Computed values

orthorhombic Mn5PtGa2O12 (Immm, #71)
functional: r2SCAN
remark: the magnetic order is undecided
net spin moment: 0.45 μ_B/atom

orthorhombic Sr4Cr3O7 (Immm, #71)
functional: r2SCAN
formation energy per atom: -2.60 eV atom⁻¹

cubic Cu3Cl4 (P-43m, #215)
functional: r2SCAN+D3
net spin moment: 0.14 μ_B/atom

rhombohedral ZnBeS2 (R3m, #160)
functional: r2SCAN+rVV10
net spin moment: 0.00 μ_B/atom